a-InZnO (In:Zn = 2:1), Zn atom (bonded to 4 O; 2.64 Å from the defect) at an O vacancy holding two H (charge 0; as two H on metals; the missing O was bonded to 1 In and 2 Zn; nearest metals Zn at 2.0 Å, In at 2.1 Å, Zn at 2.3 Å, In at 3.4 Å and In at 3.4 Å)
functional: HSE06 on r2SCAN geometries
remark: such values missed their lab check; a learned potential made the glass
⁶⁷Zn quadrupole coupling constant (C_Q): 31.9 MHz

amorphous In-Zn oxide (In:Zn = 1:3), Zn atom (bonded to 4 O at 1.95 to 2.02 Å), defect-free, quenched sample 6
functional: LAK on r2SCAN geometries
remark: such values missed their lab check; a learned potential made the glass
⁶⁷Zn quadrupole coupling constant (C_Q): 15.5 MHz

a-InZnO (In:Zn = 1:2), Zn atom (bonded to 4 O; 3.67 Å from the defect) at an O vacancy (charge +2; the missing O was bonded to 4 Zn; nearest metals Zn at 2.0 Å, Zn at 2.4 Å, Zn at 2.8 Å, Zn at 2.8 Å and Zn at 3.1 Å)
functional: LAK on r2SCAN geometries
remark: such values missed their lab check; a learned potential made the glass; includes a lasting rearrangement of the glass
⁶⁷Zn quadrupole coupling constant (C_Q): 21.7 MHz

amorphous In-Ga-Zn oxide (In:Ga:Zn = 5:1:6), Zn atom (bonded to 4 O; 3.72 Å from the defect) at an O vacancy (charge 0; the missing O was bonded to 2 In and 2 Zn; nearest metals In at 1.6 Å, In at 1.9 Å, Zn at 2.3 Å, Zn at 2.7 Å and Zn at 2.9 Å)
functional: HSE06 on r2SCAN geometries
remark: such values missed their lab check; a learned potential made the glass
⁶⁷Zn quadrupole coupling constant (C_Q): -19.5 MHz

a-GaZnO (Ga:Zn = 2:1), Zn atom (bonded to 5 O at 2.03 to 2.17 Å), sample 3, generated by quenching, no defect introduced
functional: r2SCAN with semicore states
remark: such values missed their lab check; a learned potential made the glass
⁶⁷Zn quadrupole coupling constant (C_Q): 19.9 MHz

InGaZnO₄ quenched into the amorphous state at 270 K ps⁻¹, Zn atom (with a share of the trapped electrons; neighbours O at 2.01, 2.02 and 2.26 Å; nearest metal Zn at 2.84 Å; 1.58 Å from the defect) at an O vacancy with one H 2.3 Å away (charge -1; as H on metal; the missing O was bonded to 2 In and 2 Zn; the metals nearest to the vacant site are Zn at 1.6 Å, In at 1.8 Å, Zn at 1.9 Å, In at 2.3 Å and Ga at 3.4 Å)
functional: HSE06 on r2SCAN geometries
remark: such values missed their lab check; a learned potential made the glass; it may ionize in a larger cell; metals trap two of the electrons, and in HSE06 such forms are almost never as stable as charge +1; the sign means little, as η is near 1
⁶⁷Zn quadrupole coupling constant (C_Q): -19.9 MHz
EFG asymmetry parameter η: 0.89

amorphous Ga-Zn oxide (Ga:Zn = 1:2), Zn atom (bonded to 5 O at 1.98 to 2.25 Å), defect-free, quenched sample 6
functional: LAK on r2SCAN geometries
remark: such values missed their lab check; a learned potential made the glass
⁶⁷Zn quadrupole coupling constant (C_Q): 11.4 MHz

a-GaZnO (Ga:Zn = 5:1), Zn atom (bonded to 4 O at 1.89 to 2.02 Å), sample 5, generated by quenching, no defect introduced
functional: r2SCAN with semicore states
remark: such values missed their lab check; a learned potential made the glass
⁶⁷Zn quadrupole coupling constant (C_Q): 18.0 MHz

a-GaZnO (Ga:Zn = 1:1), Zn atom (bonded to 4 O; 3.24 Å from the defect) at an O vacancy with one H 3.9 Å away (charge -1; as H on metal; the missing O was bonded to 3 Ga; the metals nearest to the vacant site are Ga at 1.3 Å, Ga at 1.5 Å, Zn at 1.8 Å, Zn at 3.2 Å and Zn at 3.3 Å)
functional: HSE06 on r2SCAN geometries
remark: such values missed their lab check; a learned potential made the glass; metals trap two of the electrons
⁶⁷Zn quadrupole coupling constant (C_Q): 24.2 MHz

amorphous Ga-Zn oxide (Ga:Zn = 1:5), Zn atom (bonded to 4 O; to 5 O without the defect; 3.90 Å from the defect) at interstitial H (charge -1; as a hydroxyl; nearest metals Zn at 2.3 Å, Zn at 2.4 Å, Zn at 2.5 Å, Ga at 2.5 Å and Zn at 2.7 Å)
functional: LAK on r2SCAN geometries
remark: such values missed their lab check; a learned potential made the glass; metals trap two of the electrons, and in HSE06 such forms are almost never as stable as charge +1; includes a lasting rearrangement of the glass
⁶⁷Zn quadrupole coupling constant (C_Q): -18.2 MHz

amorphous In-Ga-Zn-O (In:Ga:Zn = 1:3:6), Zn atom (with a share of the trapped electrons; neighbours O at 1.97, 2.03 and 2.12 Å; nearest metal Zn at 2.53 Å; 1.76 Å from the defect) at an O vacancy holding one H (charge -1; as H on metal; the missing O was bonded to 1 In, 1 Ga and 2 Zn; nearest metals Zn at 1.6 Å, Zn at 1.8 Å, Ga at 2.2 Å, In at 2.3 Å and Zn at 2.6 Å)
functional: r2SCAN
remark: such values missed their lab check; a learned potential made the glass; it may ionize in a larger cell; metals trap two of the electrons, and in HSE06 such forms are almost never as stable as charge +1; the sign means little, as η is near 1
⁶⁷Zn quadrupole coupling constant (C_Q): 20.1 MHz
EFG asymmetry parameter η: 0.96

amorphous In-Ga-Zn oxide (In:Ga:Zn = 5:1:3), Zn atom (bonded to 4 O and 1 H; to 4 O without the defect; 1.94 Å from the defect) at interstitial H (charge -1; as H on metal; nearest metals Zn at 1.7 Å, Zn at 1.9 Å, In at 2.3 Å, Ga at 2.4 Å and Zn at 3.1 Å)
functional: r2SCAN
remark: such values missed their lab check; a learned potential made the glass; usually not the lowest form at this charge
⁶⁷Zn quadrupole coupling constant (C_Q): 21.1 MHz
EFG asymmetry parameter η: 0.75

amorphous In-Ga-Zn-O (In:Ga:Zn = 2:1:2), Zn atom (bonded to 4 O; 2.88 Å from the defect) at an O vacancy (charge 0; the missing O was bonded to 2 In and 2 Ga; nearest metals In at 1.9 Å, Ga at 2.1 Å, Ga at 2.2 Å, In at 2.4 Å and Zn at 2.9 Å)
functional: r2SCAN
remark: such values missed their lab check; a learned potential made the glass; it may ionize in a larger cell
⁶⁷Zn quadrupole coupling constant (C_Q): 29.2 MHz
EFG asymmetry parameter η: 0.54

amorphous In-Ga-Zn-O (In:Ga:Zn = 2:1:3), Zn atom (bonded to 4 O; 3.81 Å from the defect) at an O vacancy (charge 0; the missing O was bonded to 2 In, 1 Ga and 1 Zn; nearest metals In at 2.3 Å, In at 2.4 Å, Zn at 2.5 Å, Ga at 3.0 Å and Zn at 3.2 Å)
functional: r2SCAN
remark: such values missed their lab check; a learned potential made the glass; the sign means little, as η is near 1
⁶⁷Zn quadrupole coupling constant (C_Q): -19.4 MHz
EFG asymmetry parameter η: 0.99

a-InZnO (In:Zn = 5:1), Zn atom (bonded to 4 O at 1.85 to 2.07 Å), sample 4, generated by quenching, no defect introduced
functional: r2SCAN with semicore states
remark: such values missed their lab check; a learned potential made the glass
⁶⁷Zn quadrupole coupling constant (C_Q): -26.2 MHz

amorphous In-Ga-Zn-O (In:Ga:Zn = 1:4:1), Zn atom (bonded to 5 O at 1.90 to 2.33 Å), sample 8, generated by quenching, no defect introduced
functional: LAK on r2SCAN geometries
remark: such values missed their lab check; a learned potential made the glass
⁶⁷Zn quadrupole coupling constant (C_Q): 40.7 MHz

amorphous In-Ga-Zn-O (In:Ga:Zn = 1:1:4), Zn atom (bonded to 4 O at 1.93 to 2.00 Å), sample 5, generated by quenching, no defect introduced
functional: r2SCAN with semicore states
remark: such values missed their lab check; a learned potential made the glass; the sign means little, as η is near 1
⁶⁷Zn quadrupole coupling constant (C_Q): 17.8 MHz

a-InZnO (In:Zn = 1:5), Zn atom (bonded to 4 O; 3.97 Å from the defect) at an O vacancy holding one H (charge +1; as H on metal; the missing O was bonded to 4 Zn; nearest metals Zn at 1.9 Å, Zn at 1.9 Å, Zn at 2.1 Å, Zn at 2.6 Å and Zn at 3.2 Å)
functional: r2SCAN
remark: such values missed their lab check; a learned potential made the glass
⁶⁷Zn quadrupole coupling constant (C_Q): 20.5 MHz
EFG asymmetry parameter η: 0.64

amorphous In-Ga-Zn-O (In:Ga:Zn = 2:1:1), Zn atom (with a share of the trapped electrons; neighbours O at 1.88, 2.04 and 2.27 Å; nearest metal In at 2.80 Å; 1.6 Å from the defect) at an O vacancy with one H 2.6 Å away (charge -1; as H on metal; the missing O was bonded to 2 In and 2 Zn; the metals nearest to the vacant site are Zn at 1.6 Å, In at 1.9 Å, In at 2.1 Å, Zn at 2.5 Å and Zn at 3.5 Å)
functional: LAK on r2SCAN geometries
remark: such values missed their lab check; a learned potential made the glass; metals trap two of the electrons, and in HSE06 such forms are almost never as stable as charge +1; the sign means little, as η is near 1
⁶⁷Zn quadrupole coupling constant (C_Q): 27.0 MHz
EFG asymmetry parameter η: 0.89

amorphous In-Ga-Zn-O (In:Ga:Zn = 1:2:1), Zn atom (bonded to 5 O at 1.94 to 2.23 Å), sample 5, generated by quenching, no defect introduced
functional: LAK on r2SCAN geometries
remark: such values missed their lab check; a learned potential made the glass
⁶⁷Zn quadrupole coupling constant (C_Q): -13.8 MHz

amorphous In-Ga-Zn-O (In:Ga:Zn = 1:1:2), Zn atom (bonded to 4 O; 3.67 Å from the defect) at interstitial H (charge -1; as H on metal; nearest metals Ga at 1.7 Å, Zn at 2.2 Å, In at 2.2 Å, Zn at 2.8 Å and In at 3.1 Å)
functional: HSE06 on r2SCAN geometries
remark: such values missed their lab check; a learned potential made the glass; usually not the lowest form at this charge
⁶⁷Zn quadrupole coupling constant (C_Q): 16.7 MHz

amorphous In-Ga-Zn-O (In:Ga:Zn = 3:1:1), Zn atom (bonded to 5 O; 2.70 Å from the defect) at an O vacancy holding one H (charge +1; as H on metal; the missing O was bonded to 2 In, 1 Ga and 1 Zn; nearest metals Ga at 1.7 Å, In at 2.2 Å, In at 2.3 Å, Zn at 2.7 Å and Ga at 3.2 Å)
functional: r2SCAN
remark: such values missed their lab check; a learned potential made the glass; includes a lasting rearrangement of the glass
⁶⁷Zn quadrupole coupling constant (C_Q): -25.6 MHz
EFG asymmetry parameter η: 0.45